According to r²SCAN, a (11-20)-oriented surface of hexagonal iron carbodiimide (FeCN2) (P63/mmc) (d_slab = 7.6 Å) (remark: not the ground state; doubtful: the run may have ended in a false, metastable or unconverged electronic or spin state) has a work function of 4.0 eV.
At the GGA-PBEsol level, a (110)-oriented tetragonal Ag8Sc surface (I4/mmm) (d_slab = 12.2 Å) shows a work function of 4.3 eV.
At the TM level, a (100)-oriented orthorhombic Co2Sc2Si surface (Immm) (d_slab = 5.6 Å) shows a work function of 3.7 eV.
According to HISS, a (001)-oriented tetragonal ordered Ba0.5Ca0.5 surface (P4/nmm) (d_slab = 9.0 Å) has a work function of 2.2 eV.
According to GGA-PBEsol, a (100)-oriented tetragonal GaPtSi surface (P4/nmm) (d_slab = 10.2 Å) has a work function of 4.7 eV.
At the HSE06 level, a (010)-oriented orthorhombic CrPt5 surface (Cmmm) (d_slab = 5.8 Å) shows a work function of 5.4 eV.
At the HSE06 level, a (001)-oriented monoclinic Pd8Pt2Sn surface (C2/m) (d_slab = 17.8 Å) shows a work function of 4.9 eV.
According to r2SCAN+SOC, a (001)-oriented orthorhombic GePtSc surface (Pnma) (d_slab = 14.8 Å) has a work function of 3.5 eV.
According to HSE06+D3(BJ), a 2D sheet of rhombohedral Hf2Se6Ta (R-3) (4-layer stack) has a work function of 4.9 eV.
According to HSE06, a (10-10)-oriented rhombohedral Ag2BaPd surface (R-3m) (d_slab = 8.0 Å) (remark: doubtful: the cells may differ in a second way, such as a distortion that only some of them made, so their differences needn't come from the stated change) has a work function of 3.4 eV.
According to GGA-PBEsol, a (110)-oriented tetragonal FeZn surface (P4/mmm) (d_slab = 7.1 Å) has a work function of 4.4 eV.
According to GGA-PBEsol, a (0001)-oriented rhombohedral Ag3Mg2Sc2 surface (R-3m) (d_slab = 14.2 Å) has a work function of 3.7 eV.
At the HSE06 level, a (001)-oriented tetragonal Ir8W surface (I4/mmm) (d_slab = 5.8 Å) shows a work function of 5.3 eV.
At the GGA-PBEsol level, a (110)-oriented cubic AgBaPdSr surface (F-43m) (d_slab = 8.1 Å) shows a work function of 2.5 eV.
At the LDA level, a (001)-oriented surface of cubic lutetium dodecaboride (LuB12) (Fm-3m) (d_slab = 11.1 Å) shows a work function of 5.6 eV. When LuB12 (phase not stated) is measured, the work function is 4.3 eV (compact sample, effective value at 1900 K, thermionic emission).
According to r²SCAN, a (100)-oriented tetragonal Fe3Ni3Pt surface (I4mm) (d_slab = 6.4 Å) (remark: doubtful: the cell's symmetry or starting geometry may have kept it from a lower structure) has a work function of 4.3 eV.
According to rev-vdW-DF2, a (100) film of Pt2Al (about 11 Å thick, with Au for the outermost Pt) has a work function of 5.0 eV.
According to HSEsol, a (001) film of Ti2MoGe2Si4 (about 13 Å thick (on the ordered crystal's own axes)) has a work function of 3.8 eV.
At the BEEF-vdW level, a (100)-oriented orthorhombic CaGaIr2Y surface (Imm2) (d_slab = 10.1 Å) shows a work function of 3.6 eV.
At the HSEsol level, a (10-11)-oriented hcp aluminum surface (d_slab = 10.9 Å) shows a work function of 4.2 eV. When Al (Fm-3m) is measured, the work function is 4.28 eV (clean metal electrode).
At the MGGAC level, a (110)-oriented tetragonal AgCa2Y surface (P4mm) (d_slab = 7.7 Å) shows a work function of 3.0 eV.
At the r²SCAN level, a (11-20)-oriented trigonal C3SiTiW surface (P3m1) (d_slab = 7.9 Å) shows a work function of 4.1 eV.
At the GGA-PBEsol level, a (11-20)-oriented rhombohedral NSc2 surface (R-3m) (d_slab = 9.6 Å) shows a work function of 3.1 eV.
According to LDA, a (010)-oriented monoclinic C2TiZr2 surface (C2/m) (d_slab = 9.3 Å) has a work function of 3.5 eV.